{"formula": "amorphous HfO2 surface with an OH density of 6.7 nm⁻²", "case": "reaction Hf(NEtMe)4 → HfC12H32N4(H)* (in which the surface's O-H bond parts, with what it took from the surface in brackets; Hf(NEtMe)4 = tetrakis(ethylmethylamido)hafnium) at a full inhibitor layer of acetylacetone (enol) (bound by Hacac + OH* → C5H7O2* + H2O; 3.3 per nm²), 1.19 nm² surface unit cell", "xc": "HSE06-D3(BJ)//r²SCAN+rVV10", "remark": "not checked against measurements; crowded by its periodic images; one patch of a glass that a learned potential made", "activation barrier (from the adsorbed state) [eV]": 1.55}
{"formula": "Si(110), with one H on each top Si atom", "case": "etch step (*Si)(*SiH)2SiH + HF(g) + NH3(g) → (*Si)(*SiH)2SiF + H2(g) + NH3(g) (HF replacing H, with NH3 as the proton's relay), 1.25 nm² cell", "xc": "HSE06-D3(BJ)//r²SCAN+rVV10 with a ωB97M-V cluster correction", "remark": "r2SCAN+rVV10 missed its lab check on barriers", "activation barrier (from the adsorbed state) [eV]": 1.05, "transition-state energy (relative to the separated reactants) [eV]": 0.24, "reverse barrier (from the adsorbed products) [eV]": 1.42}